Simulation summary

Compound & Symmetry & Case & Functional & Remark & Result \\
\hline
B2 RuAl & Pm-3m & Cu substituting for Al, 1 in 16 & r2SCAN+SOC & - & substitutional energy 2.39 eV \\
Mo$_2$Ru$_3$Ni & P$\bar{6}$m2 & - & r²SCAN & doubtful & compression modulus 271 GPa \\
Ge4SnSiN8 & R3m & - & r2SCAN+D3(BJ) & doubtful: it includes the strain energy of another functional's geometry & formation energy -0.18 eV atom⁻¹ \\
ZrTa$_5$Mo$_6$ & C2/m & point defect Vac$_{Ta}^{0}$ (site 2 of 3), 24-atom cell, from the pure elements & r2SCAN+SOC & doubtful: it includes the strain energy of another functional's geometry & defect formation energy 4.65 eV \\
Ga$_4$P$_3$Sb & I$\bar{4}$2m & point defect Vac$_{Sb}^{0}$, 32-atom cell & PBEsol & doubtful & total spin moment m$_s$ of the cell 0.907 Bohr magnetons \\
SrPb$_3$S$_4$ & Cmmm & point defect Vac$_{Sr}^{0}$, 32-atom cell & r²SCAN & - & average outward relaxation of the first-neighbor shell around the defect 0.113 Å; max. displacement of host atoms 0.150 Å \\
In$_3$Ga$_2$As$_2$Sb$_3$ & R3m & point defect Te$_{As}$ (next to 4 In), 1 in 8 & HSE06 & - & theoretical E$_{gap}$ (HOMO-LUMO) 0.000 eV \\
GaB4P4Sb & I-4 & - & HSE06 & - & cell length a 7.626 Å; lattice parameter c 4.865 Å; ρ$_{calc}$ 4.210 g/cm^3; average nearest-neighbor distance 2.040 Å; mean interatomic distance between phosphorus and its 3 nearest neighbouring atoms 1.982 Å \\
TiAuAl (11$\bar{2}$0) surface & P$\bar{6}$m2 & 4.3 Å film & MS-B86bl & doubtful & density of states within about 0.2 eV of the Fermi energy 1.273 states/eV per atom \\
kesterite copper zinc tin sulphide & - & point defect Ag$_{Sn}$, 1 in 4 & PET-MAD-S 1.6 (machine-learned potential) & - & substitutional energy 1.84 eV \\
CaAl$_2$O$_4$ (calcium monoaluminate) & P2$_1$/m & - & MS0 & - & theoretical widest DOS gap near the Fermi level E$_F$ 5.918 eV; theoretical E$_{gap}$ (HOMO-LUMO) 5.918 eV \\
Zn$_2$In$_3$AlO$_8$ & R$\bar{3}$m & point defect Pb$_{In}$, 1 in 6 & r2SCAN+rVV10 & doubtful: it includes the strain energy of another functional's geometry & substitutional energy 3.25 eV \\